Simulation summary

We ran r2SCAN+rVV10 on NbCuK2Se4(0 1 0) surface (Fddd) (d_slab = 16.7 Å) and found that its VBM depth below vacuum is 4.79 eV.
When ZnMg2O3(0 1 0) surface (Cmmm) (d_slab = 6.4 Å) is calculated with N12-SX, the VBM depth below vacuum is 4.95 eV.
We ran TPSS on a sheet of HRhS2 (Pmn21) (3 layers) and found that its VBM depth below vacuum is 5.36 eV.
When the (11-20) surface of BaCeN2 (P63/mmc) (9.1 Å film) is calculated with HSE, the VBM depth below vacuum is 2.04 eV.
We ran TASK on the (001) surface of NaP (P212121) (10.0 Å film) and found that its VBM depth below vacuum is 2.18 eV.
When the (11-20) surface of InAl3As4 (P3m1) (8.2 Å film) is calculated with HSE, the VBM depth below vacuum is 5.81 eV.
When GaIn2AsSb2(1 0 0) surface (I-4m2) (d_slab = 4.4 Å) is calculated with GGA-PBEsol, the VBM depth below vacuum is 4.76 eV.
We ran TM on HgBaAsF(1 0 0) surface (P4/nmm) (d_slab = 8.9 Å) and found that its VBM depth below vacuum is 3.45 eV.
We ran HSEsol on a sheet of GeP and found that its VBM depth below vacuum is 6.09 eV.
When a thin (010)-oriented layer of Al2Ga3NP4 (thickness: approx. 8 Å, indexing: ordered cell) is calculated with GGA-PBEsol, the VBM depth below vacuum is 5.58 eV.
We ran HSE on Na6OTe2(10-10) surface (P-3m1) (d_slab = 11.8 Å) and found that its VBM depth below vacuum is 4.93 eV.
When OsCs2Cl5Br(1 0 0) surface (I4mm) (d_slab = 7.3 Å) is calculated with r²SCAN, the VBM depth below vacuum is 5.41 eV.
We ran HSEsol+SOC on BiPtS(0 0 1) surface (P213) (d_slab = 6.3 Å) and found that its VBM depth below vacuum is 4.94 eV.
We ran HSE12s+SOC on WHfSi2C4(11-20) surface (P3m1) (d_slab = 8.0 Å) (remark: doubtful: this k-mesh is coarse for a metal) and found that its VBM depth below vacuum is 4.16 eV.
We ran r2SCAN+D3(BJ) on a nanosheet of Ga3InSe4 (P2/m) (2-layer slab) and found that its VBM depth below vacuum is 5.72 eV.
When a (110) film of CdSnSb2 (about 14 Å thick, with Bi for the outermost Sb) is calculated with vdW-DF3-opt2, the VBM depth below vacuum is 4.57 eV.
When a sheet of Al2Si2P3Br3 (P31m) (3 layers) is calculated with rev-vdW-DF2 (remark: doubtful), the VBM depth below vacuum is 6.36 eV.
We ran r²SCAN on a S_Se center (3-fold site) in a sheet of Bi2Se2Te (S doping level: 7.14%) (remark: doubtful) and found that its VBM depth below vacuum is 5.68 eV.
When the (0 0 1) facet of NaCuF3 (sodium copper trifluoride) (Pnma) (d_slab = 10.7 Å) is calculated with SOGGA (remark: doubtful), the VBM depth below vacuum is 5.87 eV.
We ran r2SCAN+D3(BJ) on a sheet of La2SnI2 (P-3m1) (3 layers) and found that its VBM depth below vacuum is 4.62 eV.
We ran r²SCAN on the (010) surface of Sc4S5Se (C2/m) (7.4 Å film) and found that its VBM depth below vacuum is 6.30 eV.
We ran r²SCAN on the (110) surface of Ga2GeTe (I-42d) (8.4 Å film) and found that its VBM depth below vacuum is 4.85 eV.
We ran sX-LDA on the (010) surface of BaSn5Te6 (C2/m) (20.4 Å film) and found that its VBM depth below vacuum is 5.15 eV.
We ran r²SCAN on AuRb2Cl(10-10) surface (R-3m) (d_slab = 5.4 Å) and found that its VBM depth below vacuum is 4.51 eV.